hcp Ru(0001) / Al-terminated Cmmm Al2Ti(001) junction, written bottom/top, 15:4 surface unit cells matched, mismatch strain up to 1.8%, each crystal twisted by 13° from the previous one (close-packed rows); r2SCAN + Landauer transport (remark: this method missed its lab check on sharp joins of pure metals; an idealized interface); Sharvin-corrected specific resistance: 3.78 fΩ m²; average reflection probability R for electrons incident from the lower Ru side: 89.3 %; mean reflection probability, electrons incident from upper Al2Ti: 47.0 %; Landauer conductance divided by cross-sectional area: 0.1803 ×10¹⁵ S/m²
(11-25)[1-100] symmetric tilt grain boundary of hcp Re; PBEsol+SOC + Landauer transport (remark: the same calculation in r2SCAN missed its lab check); Sharvin-corrected specific resistance: 1.36 fΩ m²; mean electron reflection probability: 57.7 %; Landauer conductance divided by cross-sectional area: 0.4258 ×10¹⁵ S/m²
CsCl-type RhAl Σ3 (55-1)/(117)[1-10] asymmetric tilt boundary; LAK + Landauer transport (remark: the same calculation in r2SCAN missed its lab check on pure metals' clean boundaries); Sharvin-corrected specific resistance: 4.26 fΩ m²; mean reflection coefficient for electrons arriving from the (55-1) grain: 62.5 %; mean reflection coefficient for electrons arriving from the (117) grain: 66.1 %; Landauer conductance divided by cross-sectional area: 0.1508 ×10¹⁵ S/m²
the Σ3 (22-1)/(001)[1-10] asymmetric tilt grain boundary in fcc Ir; PBEsol + Landauer transport (remark: the same calculation in r2SCAN missed its lab check); Sharvin-corrected specific resistance: 0.477 fΩ m²; mean reflection coefficient for electrons arriving from the (22-1) grain: 48.1 %; mean reflection coefficient for electrons arriving from the (001) grain: 49.8 %; Landauer conductance divided by cross-sectional area: 1.026 ×10¹⁵ S/m²
intrinsic stacking fault on (1 1 1) with displacement vector 1/6[1 1 -2] in fcc Cu; r2SCAN + Landauer transport (remark: this method missed its lab check); Sharvin-corrected specific resistance: 0.0536 fΩ m²; mean electron reflection probability: 5.65 %; Landauer conductance divided by cross-sectional area: 1.054 ×10¹⁵ S/m²
the MnP-type PtSi(010) / 7 atomic planes of Ta-terminated rock-salt TaN(111) / MnP-type PtSi(010) junction, listed from the bottom up, matched at 1:4:1 surface cells, strained by up to 2.9%, each crystal's close-packed rows turned from the last one's by 15° then 15°; PBEsol + Landauer transport (remark: the same calculation in r2SCAN missed its lab check on sharp joins of pure metals; an idealized interface; a layer is distorted or partly rebuilt); Sharvin-corrected specific resistance: 3.34 fΩ m²; mean electron reflection probability: 58.5 %; Landauer conductance divided by cross-sectional area: 0.1755 ×10¹⁵ S/m²
the L12 Al3Sc(111) / 3 atomic planes of N-terminated rock-salt TiN(111) / L12 Al3Sc(111) junction, listed from the bottom up, matched at 1:4:1 surface cells, strained by up to 2.3%, close-packed rows parallel, the two leads aligned; LAK + Landauer transport (remark: the same calculation in r2SCAN missed its lab check on sharp joins of pure metals; an idealized interface); Sharvin-corrected specific resistance: 4.73 fΩ m²; mean electron reflection probability: 71.8 %; Landauer conductance divided by cross-sectional area: 0.1518 ×10¹⁵ S/m²
the Σ57 (871)[-111] symmetric tilt grain boundary in bcc W; LAK + Landauer transport (remark: the same calculation in r2SCAN missed its lab check); Sharvin-corrected specific resistance: 1.28 fΩ m²; mean electron reflection probability: 47.4 %; Landauer conductance divided by cross-sectional area: 0.3709 ×10¹⁵ S/m²
asymmetric 44.4° grain boundary (1 -11 5)/(-1 -1 1) (Σ21) in fluorite PtAl2; LAK + Landauer transport (remark: the same calculation in r2SCAN missed its lab check on pure metals' clean boundaries; may not be converged); Sharvin-corrected specific resistance: 1.01 fΩ m²; mean reflection coefficient for electrons arriving from the (1 -11 5) grain: 48.0 %; mean reflection coefficient for electrons arriving from the (-1 -1 1) grain: 48.4 %; Landauer conductance divided by cross-sectional area: 0.4782 ×10¹⁵ S/m²
a fault with a vector of about [0.44 -0.38 0.5], which began as the Al-rich antiphase boundary on (2 1 0) with displacement vector 1/2[1 -1 1] in CsCl-type OsAl; PBEsol + Landauer transport (remark: the same calculation in r2SCAN missed its lab check on pure metals' clean boundaries; it slid to another displacement vector as it relaxed); Sharvin-corrected specific resistance: 1.95 fΩ m²; mean electron reflection probability: 72.4 %; Landauer conductance divided by cross-sectional area: 0.3707 ×10¹⁵ S/m²
hcp Ru(0001) / Al2Mo-terminated R-3c Al5Mo(0001) junction, layers bottom-up, 3:1 surface cells, max. strain 2.3%, close-packed directions parallel; LAK + Landauer transport (remark: the same calculation in r2SCAN missed its lab check on sharp joins of pure metals; an idealized interface; may not be converged); Sharvin-corrected specific resistance: 8.42 fΩ m²; average reflection probability R for electrons incident from the lower Ru side: 94.1 %; mean reflection probability, electrons incident from upper Al5Mo: 72.6 %; Landauer conductance divided by cross-sectional area: 0.09903 ×10¹⁵ S/m²
the fcc Cu(111) / CrB-type ZrAl(001) junction, listed from the bottom up, matched at 20:6 surface cells, strained by up to 1.1%, each crystal's close-packed rows turned from the last one's by 2°; r2SCAN + Landauer transport (remark: this method missed its lab check on sharp joins of pure metals; an idealized interface); Sharvin-corrected specific resistance: 2.26 fΩ m²; average reflection probability R for electrons incident from the lower Cu side: 77.1 %; mean reflection probability, electrons incident from upper ZrAl: 38.4 %; Landauer conductance divided by cross-sectional area: 0.2551 ×10¹⁵ S/m²
Σ5 (210)[001] symmetric tilt grain boundary in L12 Al3Sc; PBEsol + Landauer transport (remark: the same calculation in r2SCAN missed its lab check on pure metals' clean boundaries); Sharvin-corrected specific resistance: 1.48 fΩ m²; mean electron reflection probability: 46.1 %; Landauer conductance divided by cross-sectional area: 0.3117 ×10¹⁵ S/m²
bcc Mo(110) / L12 Zr3Al(111) junction, layers bottom-up, 18:4 surface cells, max. strain 2.3%, close-packed directions parallel; r2SCAN + Landauer transport (remark: this method missed its lab check on sharp joins of pure metals; an idealized interface); Sharvin-corrected specific resistance: 1.79 fΩ m²; average reflection probability R for electrons incident from the lower Mo side: 72.4 %; mean reflection probability, electrons incident from upper Zr3Al: 39.5 %; Landauer conductance divided by cross-sectional area: 0.3135 ×10¹⁵ S/m²
(323) twin boundary in θ-CuAl2; r2SCAN + Landauer transport (remark: this method missed its lab check on pure metals' clean boundaries; may include another fault beside the boundary); Sharvin-corrected specific resistance: 1.15 fΩ m²; mean electron reflection probability: 52.7 %; Landauer conductance divided by cross-sectional area: 0.4591 ×10¹⁵ S/m²
Al-terminated θ-CuAl2(110) / one sheet of graphene / Al-terminated θ-CuAl2(110) junction, bottom first, surface-cell ratio 1:4:1, strained no more than 1.3%, each crystal rotated 28° then 28° from the previous one measured between close-packed rows, zigzag rows of the sheet; PBEsol + Landauer transport (remark: the same calculation in r2SCAN missed its lab check on sharp joins of pure metals; an idealized interface; may not be converged); Sharvin-corrected specific resistance: 32.1 fΩ m²; mean electron reflection probability: 96.8 %; Landauer conductance divided by cross-sectional area: 0.03012 ×10¹⁵ S/m²
Σ9 (552)/(-1-12)[1-10] asymmetric tilt grain boundary in CsCl-type RuAl; PBEsol + Landauer transport (remark: the same calculation in r2SCAN missed its lab check on pure metals' clean boundaries; its magnetic state is unsure); Sharvin-corrected specific resistance: 1.27 fΩ m²; mean reflection coefficient for electrons arriving from the (552) grain: 63.6 %; mean reflection coefficient for electrons arriving from the (-1-12) grain: 63.4 %; Landauer conductance divided by cross-sectional area: 0.5010 ×10¹⁵ S/m²
Σ59 (553)[1-10] symmetric tilt grain boundary in fcc Ag; r2SCAN + Landauer transport (remark: this method missed its lab check); Sharvin-corrected specific resistance: 0.208 fΩ m²; mean electron reflection probability: 15.4 %; Landauer conductance divided by cross-sectional area: 0.7401 ×10¹⁵ S/m²
Σ29 (520)[001] symmetric tilt grain boundary in fluorite CoSi2; PBEsol + Landauer transport (remark: the same calculation in r2SCAN missed its lab check on pure metals' clean boundaries; its magnetic state is unsure); Sharvin-corrected specific resistance: 2.04 fΩ m²; mean electron reflection probability: 62.3 %; Landauer conductance divided by cross-sectional area: 0.3049 ×10¹⁵ S/m²
fcc-Cu(111)/hcp-Ru(0001)/fcc-Cu(111) with a 2-atomic-layer Ru film, listed from the bottom up, coherent, strained by up to 6.5%, close-packed rows parallel, the two leads aligned; PBEsol + Landauer transport (remark: the same calculation in r2SCAN missed its lab check on sharp joins of pure metals; an idealized interface; a layer is distorted or partly rebuilt); Sharvin-corrected specific resistance: 0.852 fΩ m²; mean electron reflection probability: 48.7 %; Landauer conductance divided by cross-sectional area: 0.5719 ×10¹⁵ S/m²
64° (7 -5 10)/(3 -1 22) asymmetric grain boundary in C11b WSi2; LAK + Landauer transport (remark: the same calculation in r2SCAN missed its lab check on pure metals' clean boundaries; a lower structure may exist; sensitive to the cell, as the crystal has few channels); Sharvin-corrected specific resistance: 14.3 fΩ m²; mean reflection coefficient for electrons arriving from the (7 -5 10) grain: 66.6 %; mean reflection coefficient for electrons arriving from the (3 -1 22) grain: 67.1 %; Landauer conductance divided by cross-sectional area: 0.04672 ×10¹⁵ S/m²
bcc W(110)/TaN(111)/bcc W(110) junction with 3 atomic layers of Ta-terminated rock-salt TaN, bottom layer first, near-coincidence cell with 6, 5 and 6 surface unit cells, strain no more than 1.3%, twist angles between neighbouring crystals' close-packed directions θ1 = 19°, θ2 = 19°; PBEsol+SOC + Landauer transport (remark: the same calculation in r2SCAN missed its lab check on sharp joins of pure metals; an idealized interface); Sharvin-corrected specific resistance: 2.76 fΩ m²; mean electron reflection probability: 67.3 %; Landauer conductance divided by cross-sectional area: 0.2436 ×10¹⁵ S/m²
the rock-salt ZrN(001) / fcc Rh(111) junction, listed from the bottom up, matched at 3:5 surface cells, strained by up to 1.2%, each crystal's close-packed rows turned from the last one's by 14°; PBEsol + Landauer transport (remark: the same calculation in r2SCAN missed its lab check on sharp joins of pure metals; an idealized interface); Sharvin-corrected specific resistance: 7.05 fΩ m²; mean probability of reflection for electrons arriving from the underlying ZrN: 87.6 %; average probability that an electron coming from the upper Rh is reflected: 94.1 %; Landauer conductance divided by cross-sectional area: 0.1289 ×10¹⁵ S/m²
Σ67 (337)[1-10] symmetric tilt grain boundary in fcc Rh; LAK + Landauer transport (remark: the same calculation in r2SCAN missed its lab check; a lower structure may exist); Sharvin-corrected specific resistance: 0.289 fΩ m²; mean electron reflection probability: 40.6 %; Landauer conductance divided by cross-sectional area: 1.404 ×10¹⁵ S/m²
hcp Ru(0001) / 4 atomic planes of fcc Rh(111) / hcp Ru(0001) junction, lowest layer listed first, strain within 0.4%, close-packed rows parallel; LAK + Landauer transport (remark: the same calculation in r2SCAN missed its lab check on sharp joins of pure metals; an idealized interface); Sharvin-corrected specific resistance: 0.294 fΩ m²; mean electron reflection probability: 32.9 %; Landauer conductance divided by cross-sectional area: 1.121 ×10¹⁵ S/m²
the Σ25 (430)[001] symmetric tilt grain boundary in CsCl-type NiAl; LAK + Landauer transport (remark: the same calculation in r2SCAN missed its lab check on pure metals' clean boundaries; may depend on the cell's size); Sharvin-corrected specific resistance: 0.509 fΩ m²; mean electron reflection probability: 34.3 %; Landauer conductance divided by cross-sectional area: 0.6741 ×10¹⁵ S/m²
(110)_bcc//(111)_fcc W/Rh interphase boundary, written bottom/top, 5:6 surface unit cells matched, mismatch strain up to 1.9%, each crystal twisted by 19° from the previous one (close-packed rows); LAK + Landauer transport (remark: the same calculation in r2SCAN missed its lab check; an idealized interface; a lower structure may exist); Sharvin-corrected specific resistance: 1.68 fΩ m²; average reflection probability R for electrons incident from the lower W side: 44.0 %; average probability that an electron coming from the upper Rh is reflected: 83.3 %; Landauer conductance divided by cross-sectional area: 0.3783 ×10¹⁵ S/m²
Ta-terminated rock-salt TaN(111) / Si-terminated fluorite CoSi2(111) junction, written bottom/top, 13:9 surface unit cells matched, mismatch strain up to 0.3%, each crystal twisted by 14° from the previous one (close-packed rows); PBEsol + Landauer transport (remark: the same calculation in r2SCAN missed its lab check on sharp joins of pure metals; an idealized interface); Sharvin-corrected specific resistance: 1.93 fΩ m²; mean probability of reflection for electrons arriving from the underlying TaN: 78.8 %; mean reflection probability, electrons incident from upper CoSi2: 57.9 %; Landauer conductance divided by cross-sectional area: 0.3551 ×10¹⁵ S/m²
(112) twin–matrix interface in NiSi (structure type MnP); LAK + Landauer transport (remark: the same calculation in r2SCAN missed its lab check on pure metals' clean boundaries); Sharvin-corrected specific resistance: 2.10 fΩ m²; mean electron reflection probability: 55.2 %; Landauer conductance divided by cross-sectional area: 0.2620 ×10¹⁵ S/m²
the (10-11)[1-210] symmetric tilt grain boundary in hcp Ru; PBEsol + Landauer transport (remark: the same calculation in r2SCAN missed its lab check); Sharvin-corrected specific resistance: 0.283 fΩ m²; mean electron reflection probability: 31.4 %; Landauer conductance divided by cross-sectional area: 1.109 ×10¹⁵ S/m²
MnP-type NiSi(010) / 4 atomic planes of bcc Mo(110) / MnP-type NiSi(010) junction, bottom layer first, near-coincidence cell with 3, 13 and 3 surface unit cells, strain no more than 3.3%, twist angles between neighbouring crystals' close-packed directions θ1 = 1°, θ2 = 1°; PBEsol + Landauer transport (remark: the same calculation in r2SCAN missed its lab check on sharp joins of pure metals; an idealized interface; a lower structure may exist); Sharvin-corrected specific resistance: 2.72 fΩ m²; mean electron reflection probability: 61.6 %; Landauer conductance divided by cross-sectional area: 0.2266 ×10¹⁵ S/m²
the bcc Mo(110) / C54 TiSi2(001) junction, listed from the bottom up, matched at 11:4 surface cells, strained by up to 2%, each crystal's close-packed rows turned from the last one's by 12°, with a the shortest axis and c the longest; LAK + Landauer transport (remark: the same calculation in r2SCAN missed its lab check on sharp joins of pure metals; an idealized interface); Sharvin-corrected specific resistance: 1.81 fΩ m²; average reflection probability R for electrons incident from the lower Mo side: 71.6 %; mean reflection probability, electrons incident from upper TiSi2: 41.5 %; Landauer conductance divided by cross-sectional area: 0.3124 ×10¹⁵ S/m²